DFT results

At the r²SCAN+U level, CrGdF6 [Fm-3m] shows a net magnetic moment μ of 0.5 μB per atom. According to r2SCAN, ThPbRbF7 [P2_1/m] has a ΔE_f of -3.6 eV atom⁻¹. At the PBE level, Ir6Hf2B [Fm-3m] shows a V/N of 15 Å³/atom. According to r2SCAN, VTaN [P3m1] has a net magnetic moment μ of 0.0 μB per atom. According to r2SCAN, KLaCo4P4 [P4/mmm] has a ΔE_f of -0.8 eV atom⁻¹. According to r²SCAN+U, NiFeF6 [P-1] has a net magnetic moment μ of 0.0 μB per atom. According to r2SCAN, Ta2VB4C [R-3m] has a V/N of 9 Å³/atom. According to HSE06, AlLuF6 [Fm-3m] has a calculated E_g^dir of 9.48 eV. At the r²SCAN+rVV10 level, VO(OH) [Pca21] shows a density of 4.27 g/cm3, an energy above the convex hull of competing phases of 6 meV atom⁻¹ and a cohesive energy (E_coh) of 5.35 eV atom⁻¹. As measured, VO(OH) (montroseite, Pnma) has a density of 4 g/cm³. According to PBE, NaB2F7 [P2_1] (no spin) has a calculated E_g^dir of 8.04 eV. At the HSE06 level, S2O7I3Cl3 [P1] shows a calculated energy gap of 2.5 eV. According to HSE06, MoBe2ZnN4 [Pc] has a calculated E_g^dir of 3.22 eV. At the r²SCAN+U level, OsMnO4 [P2_1/c] shows a ΔE_f of -1.6 eV atom⁻¹. At the r²SCAN+rVV10 level, CoSr2TeO6 [P2_1/c] shows a V/N of 12 Å³/atom. According to HSEsol, BaCsTe2 [C2/m] has a calculated energy gap of 1.7 eV. At the r2SCAN level, lanthanum chloride (LaCl3) [Pnma] shows a ΔE_f of -2.8 eV atom⁻¹. In experiments on LaCl3 (hexagonal, P63/m), the formation enthalpy is -2.775 eV/atom.